First-principles data

PET-OMat-S (machine-learned potential) predicts that orthorhombic HfTaSi (Amm2) has an arithmetic mean of the Voigt and Reuss shear moduli of 60.23 GPa and an aggregate Young's modulus Y (VRH) of 160.0 GPa.
PET-OMat-S (machine-learned potential) predicts that monoclinic InGa5P3Sb2As (Pm) has an arithmetic mean of the Voigt and Reuss shear moduli of 35.63 GPa, an aggregate Young's modulus Y (VRH) of 88.46 GPa, a frequency of the highest optical mode at Γ in the computed cell of 340.9 cm^-1 and an alloy formation enthalpy from the Pm parent compounds InGa5P3As3 and InGa5P3Sb3 of 2.269 meV per atom.
MACE-MPA-0+D3(BJ) (machine-learned potential) gives GaLu2InO6 (R3) an arithmetic mean of the Voigt and Reuss shear moduli of 67.76 GPa, an aggregate Young's modulus Y (VRH) of 178.7 GPa, an elastic modulus C11 of 285.0 GPa, an elastic modulus C12 of 150.4 GPa, an elastic modulus C13 of 108.3 GPa and an elastic modulus C33 of 205.8 GPa.
MACE-MPA-0 (machine-learned potential) predicts that orthorhombic WGeSi (Fmm2) has an arithmetic mean of the Voigt and Reuss shear moduli of 157.4 GPa, an aggregate Young's modulus Y (VRH) of 383.7 GPa, a Poisson's ratio from the Hill-averaged bulk and shear moduli of 0.219, a longitudinal wave velocity of the polycrystalline aggregate of 6.316 km s⁻¹, a transverse acoustic velocity vT in polycrystalline form of 3.789 km s⁻¹ and a Debye characteristic temperature from elastic data of 513.3 K.
Stillinger-Weber (force field) gives cubic CdSe (F-43m) an arithmetic mean of the Voigt and Reuss shear moduli of 31.25 GPa, an aggregate Young's modulus Y (VRH) of 78.48 GPa, an elastic modulus C11 of 87.51 GPa, an elastic modulus C12 of 36.54 GPa, an elastic modulus C44 of 35.82 GPa and a Poisson's ratio from the Hill-averaged bulk and shear moduli of 0.256. In the lab, CdSe (F-43m) shows a Young's modulus of 53 GPa (film, on GaSb (211)B substrate, nanoindentation). In the lab, CdSe (P63mc) shows a shear modulus of 15.3 GPa and a Poisson's ratio of 0.37.
SevenNet-l3i5 (machine-learned potential) predicts that orthorhombic V2CoNiSiGe (I212121) has an arithmetic mean of the Voigt and Reuss shear moduli of 39.12 GPa, an aggregate Young's modulus Y (VRH) of 110.7 GPa, a frequency of the highest optical mode at Γ in the computed cell of 376.0 cm^-1, an alloy formation enthalpy from the P-4m2 parent compounds V2CoNiSi2 and V2CoNiGe2 of 4.051 meV per atom, a Poisson's ratio from the Hill-averaged bulk and shear moduli of 0.414 and a longitudinal wave velocity of the polycrystalline aggregate of 6.472 km s⁻¹.
PET-OMat-S (machine-learned potential) gives Zr4Co4BiSb3 (P-43m) an arithmetic mean of the Voigt and Reuss shear moduli of 77.80 GPa, an aggregate Young's modulus Y (VRH) of 191.0 GPa, a frequency of the highest optical mode at Γ in the computed cell of 246.2 cm^-1, an alloy formation enthalpy from the F-43m parent compounds ZrCoBi and ZrCoSb of 3.977 meV per atom, a Poisson's ratio from the Hill-averaged bulk and shear moduli of 0.227 and a longitudinal wave velocity of the polycrystalline aggregate of 5.100 km s⁻¹.
PET-OMat-S (machine-learned potential) gives tetragonal Ba2MoWO8 (I-4) an arithmetic mean of the Voigt and Reuss shear moduli of 22.79 GPa, an aggregate Young's modulus Y (VRH) of 60.00 GPa, a frequency of the highest optical mode at Γ in the computed cell of 872.7 cm^-1, an alloy formation enthalpy from the I41/a parent compounds BaWO4 and BaMoO4 of 0.637 meV per atom, a Poisson's ratio from the Hill-averaged bulk and shear moduli of 0.317 and a longitudinal wave velocity of the polycrystalline aggregate of 3.973 km s⁻¹.